Simulation summary

With optB88-vdW//rev-vdW-DF2, we obtain for MoCl₃* on tetragonal MoSi₂(110) (Mo/Si termination) (remark: the same calculation in rev-vdW-DF2 missed its lab check on binding energies) a harmonic free energy of adsorption at 10 Pa (200 °C) of -3.30 eV, a harmonic free energy of adsorption at 10 Pa (300 °C) of -3.01 eV and a harmonic free energy of adsorption at 10 Pa (400 °C) of -2.73 eV.

With r²SCAN+rVV10//rev-vdW-DF2, we obtain for Al(CH₃)₂Cl on Al-terminated θ-CuAl₂(001) (remark: the same calculation in rev-vdW-DF2 missed its lab check on binding energies) a harmonic free energy of adsorption at 10 Pa (200 °C) of -0.14 eV, a harmonic free energy of adsorption at 10 Pa (300 °C) of 0.12 eV and a harmonic free energy of adsorption at 10 Pa (400 °C) of 0.38 eV.